First-principles data

crystal & symmetry & system & functional & remark & result \\
\hline
Al$_4$GaN$_6$Y & Cm, #8 & - & GLLB-SC & doubtful & m$_h$* (harmonic average over directions) 4.057 m0 \\
ordered Ag$_2$Se$_{0.5}$Te$_{0.5}$ & Pc, #7 & under 0.5 GPa & DFT (r2SCAN) & - & distance from tellurium to the furthest atom in its first coordination sphere 3.172 Å; relative volume change -0.898 % \\
MoN$_7$Ti$_4$V$_2$ & R3m, #160 & - & DFT (r2SCAN) & - & mean density of states in a window of roughly ±0.4 eV centred on E$_F$ 0.522 states/eV per atom \\
AlAuCr$_4$S$_8$ & F$\bar{4}$3m, #216 & - & MACE-MPA-0 (machine-learned potential) & - & lowest Γ-point phonon frequency excluding acoustic modes (imaginary reported as negative) 59.66 cm⁻¹ \\
ZrTi3Si4 & P21/m & - & DFT (r2SCAN) & - & a-axis lattice constant 6.649 Å; unit-cell parameter b 3.676 Å; lattice constant c 10.17 Å; mass density 4.637 g/cm3; mean nearest-neighbor separation 2.503 Å; lattice parameter β (conventional cell) 90.65 ° \\
SrCa2F6 & I4/mmm & -1% biaxial strain in the (001) plane & PET-MAD-S 1.6 (machine-learned potential) & - & E$_{strained}$ − E$_{unstrained}$ 1.472 meV/atom; avg. in-plane stress (+ = tension) -1.635 GPa \\
Si3Ge13 & P3m1 & - & GFN1-xTB (tight binding) & - & lowest Γ-point phonon frequency excluding acoustic modes (imaginary reported as negative) 28.39 cm⁻¹ \\
Be$_2$NbSi$_2$Y & P$\bar{3}$m1, #164 & (0001) plane strained biaxially by -2% & DFT (LDA) & - & theoretical energy band gap 0.00 eV \\
AgAuLi$_2$Sn$_2$ & P$\bar{6}$m2, #187 & (0001) plane strained biaxially by +2% & RPBE+D3 & - & atomic volume 20.5 Å³/atom \\
ordered AgIn$_{0.5}$Ga$_{0.5}$Se$_2$ & I$\bar{4}$, #82 & (110) plane strained biaxially by +1.2% & DFT (PBEsol) & - & atomic volume 26.1 Å³/atom \\
ordered Mg$_2$Sn$_{0.5}$Si$_{0.5}$O$_4$ & I$\bar{4}$, #82 & - & DFT (PBEsol) & - & mass density 3.530 g/cm3; mean nearest-neighbor separation 1.840 Å; a-axis lattice constant 7.179 Å; lattice constant c 6.790 Å; average nearest-neighbor distance at the 4-coordinate Mg site 1.975 Å \\
BN (boron nitride) & Fmm2, #42 & - & DFT (PBEsol) & - & m$_h$* (harmonic average over directions) 0.918 m0 \\
NbO$_6$RuSr$_2$ & I4/m, #87 & (001) plane strained biaxially by -0.8% & DFT (PBE) & - & net magnetic moment μ 0.10 μB/atom \\
Pt2GaSb & Pmn21 & -1.2% biaxial strain in the (001) plane & DFT (PBEsol) & - & mean density of states in a window of roughly ±0.2 eV centred on E$_F$ 0.264 states/eV per atom; E$_{strained}$ − E$_{unstrained}$ 3.249 meV/atom; avg. in-plane stress (+ = tension) -2.395 GPa \\
C$_3$Si$_2$Ta & P3m1, #156 & - & rev-vdW-DF2 & - & atomic volume 11.2 Å³/atom \\
HfSe$_4$V & - & freestanding sheet & DFT (LDA) & - & mean density of states in a window of roughly ±0.2 eV centred on E$_F$ 0.554 states/eV per atom; degree of spin polarisation around E$_F$ 52.78 %; largest single-site spin moment (m$_{max}$) 0.889 Bohr magnetons \\